Calculated properties

The Li(i)-B(Ga) associate in gallium mononitride (charge +1, atom: N with 1 B at 1.68 Å, 3 Ga at 2.01 to 2.05 Å and 1 Li at 2.29 Å, 1.7 Å from the defect) was studied in r2SCAN, where its ground-state partial charge on nitrogen from Bader analysis equals -1.74 e and its shift in the QTAIM atomic charge of N from its value in the defect-free crystal equals -0.13 e.

Within r2SCAN, the Ge(Al)-Ga(Al) associate in aluminium nitride (charge +1, atom: N with 1 Ge at 1.88 Å, 2 Al at 1.91 Å and 1 Ga at 1.98 Å, 1.9 Å from the defect) is found to have a ground-state partial charge on nitrogen from Bader analysis of -1.97 e and a shift in the QTAIM atomic charge of N from its value in the defect-free crystal of 0.44 e.